DFT results

formula & space group & case & method & remark & result \\
\hline
YPtGe2 & Immm & r2SCAN structure, axes a < b < c & HSE06 + Boltzmann transport with a constant mean free path & the same calculation in r2SCAN missed its lab check; so anisotropic that a polycrystal's value can lie far from the mean & normal Hall coefficient at 295 K (low field along a, negative for n-type conduction) 3.04 ×10⁻¹⁰ m³/C; initial slope dρ_H/dB of the ordinary Hall resistivity for B ∥ b at 295 K (negative if electron-like) 2.53 ×10⁻¹⁰ m³/C; ordinary weak-field Hall coefficient at 295 K with the field along the c axis (negative for electron-like carriers) 8.15 ×10⁻¹⁰ m³/C; directionally averaged low-field Hall coefficient R$_{0}$ at T = 295 K 4.57 ×10⁻¹⁰ m³/C \\
aqueous-phase Si–O bond scission by HF + H$_{3}$O⁺ in the SiGe model cluster Si(GeH$_{3}$)$_{3}$-OH & - & with 3 extra water molecules treated explicitly, 1 mol L⁻¹ preassembled etchant, via an associative pathway & LC-ωPBE-D3(BJ)/SMD//B3LYP-D4 & this method missed its lab check; no saddle was found, so a constrained structure stands in for it & G(TS2) − G(separated reactants) for the Si–O bond-breaking step at 25 °C 45.1 kJ mol⁻¹ \\
BN & F$\bar{4}$3m & Sn interstitial (Sn$_{i}$), lowest-energy state along the hop path & DFT (r2SCAN) & a rival form or path lies close; not checked against measurements & lowest of the three principal elastic dipole components, charge +2, Fermi level pinned to the VBM (positive = lattice dilation) 52.3 eV; middle of the three eigenvalues of the elastic dipole P, charge state q = +2, Fermi level pinned at the VBM, P > 0 for expansion 58.1 eV; largest elastic dipole eigenvalue at charge +2, Fermi energy at the valence-band maximum (positive if the lattice expands) 88.6 eV \\
clean GaN(0001)-(2×2) with Ga adatoms & - & reaction AsH3(g) → AsH2* + H* (dissociative adsorption; AsH2 goes to the Ga rest atom and H to the Ga adatom) at an adatom and the nearest rest atom (bare Ga and bare Ga), periodic surface cell, 1.05 nm² & transition-state theory on RPBE//r²SCAN+rVV10 & r2SCAN+rVV10 missed its lab check on barriers & log10 r (r in s⁻¹ per free site), from the gas phase at 1 Torr and 700 °C 0.5; log10 r (r in s⁻¹ per free site), from the gas phase at 1 Torr and 900 °C 0.9; log10 r (r in s⁻¹ per free site), from the gas phase at 1 Torr and 1100 °C 1.2 \\
otherwise H-covered Ge(001)-2×1 & - & reaction NH3(g) → NH2* + H* (dissociative adsorption; NH2 goes to the Ge atom and H to the Sn atom) at the two atoms of one dimer (bare Ge and bare Sn), 2.56 nm² cell & transition-state theory on RPBE//r²SCAN+rVV10 & r2SCAN+rVV10 missed its lab check on barriers & log10 r (r in s⁻¹ per free site), from the gas phase at 1 Torr and 300 °C -6.2; log10 r (r in s⁻¹ per free site), from the gas phase at 1 Torr and 400 °C -4.9; log10 r (r in s⁻¹ per free site), from the gas phase at 1 Torr and 500 °C -3.9; log10 of the rate constant in s⁻¹ from the adsorbed state at 300 °C -1.0; log10 of the rate constant in s⁻¹ from the adsorbed state at 400 °C 1.0; log10 of the rate constant in s⁻¹ from the adsorbed state at 500 °C 2.4 \\
amorphous multicomponent oxide with In, Ga and Zn cations in a mole ratio of 3:1:1 & - & O atom (bonded to 2 In and 2 Zn; 3.08 Å from the defect) at an O vacancy holding one H (charge -1; as H on metal; the missing O was bonded to 2 In and 2 Zn; nearest metals Zn at 1.7 Å, In at 2.2 Å, Zn at 2.3 Å, In at 2.6 Å and Zn at 3.7 Å) & HSE06 on r²SCAN geometries & such values missed their lab check; a learned potential made the glass; it may ionize in a larger cell; metals trap two of the electrons, and in HSE06 such forms are almost never as stable as charge +1 & C_Q(¹⁷O) 3.64 MHz \\
fluorinated m-HfO$_{2}$(001) with 7.6 bridging F/nm² & - & F atom (bonded to B) of intact adsorbed BF3, adsorption density 0.95 nm⁻² & HSE06 ΔSCF on r²SCAN+rVV10 geometries & its lab check passed, but had no case like this; one of several forms of this termination; the surface is metastable, as it has a lower form & F 1s core ionization energy (relative to the vacuum level of the surface with no adsorbate, calibrated using one experimental peak) 691.98 eV \\
initially bare HfN(100), after adsorbing 7.4 F per nm² & - & reaction F(g) → F(surface), 0.81 nm² cell & r²SCAN+rVV10 & not checked against measurements; r2SCAN+rVV10's magnetism here may be an artefact & mean reaction energy between zero coverage and this coverage -6.21 eV \\
bare (100) facet of CaO & - & top Ca atom (originally bonded to 5 O) carrying 1 tfac (the surface has 1 H on its O atoms; tfac = trifluoroacetylacetonate), 1.37 nm^2 surface supercell & r²SCAN+rVV10 & - & Bader atomic charge of Ca 1.56 e; total Bader charge of the ligands -0.95 e; outward movement of the Ca atom 0.11 Å; shortest calcium–surface bond length 2.31 Å; number of surface bonds retained by the Ca atom 5 \\
amorphous-phase Ga$_{2}$O$_{3}$ & - & one triplet O2 molecule & r²SCAN on r²SCAN+rVV10 geometries & not checked against measurements; a learned potential made the glass; the search can miss sites where the gas takes an electron or reacts; in some cells the gas only turns or shifts at the saddle, or the gas is partly an ion, which semilocal DFT favours, or some of the gas's spin passes to the glass, or the barrier is only a lower bound for its path, or a lower path may be missing & 5-cell median of the bottleneck energy on the easiest permeation path through the glass, relative to the permeant in vacuum 3.41 eV; median diffusion activation energy E$_{D}$ (5 cells, maximum along the most favourable pathway through the glass, measured from the most stable site) 2.52 eV \\
Ru(Me-amd)2(CO)2 adsorbed on Ru(10-15) precovered with 5.9 O per nm² & - & 1.69 nm² cell, Me-amd: N,N'-dimethylacetamidinate & RPBE//rev-vdW-DF2 & the same calculation in rev-vdW-DF2 missed its lab check on clean surfaces; the layer rearranges into a higher form than its reference, and a lower one may exist; an adsorbed state may be short-lived; the search may have missed a lower arrangement of the layer; it binds differently on the clean surface & ΔΔE_ads vs. clean surface (positive = weaker binding) 2.29 eV \\
bare InP(111)A-(2×2) & - & reaction Zn(CH3)2(g) → ZnCH3* + CH3* (dissociative adsorption; ZnCH3 goes to the P atom and CH3 to the In atom) at two bonded surface atoms (bare In and bare P), periodic surface cell, 1.80 nm² & r²SCAN+rVV10 & - & product-state bond length of the newly formed Zn–P bond 2.40 Å; product-state bond length of the newly formed C–In bond 2.18 Å \\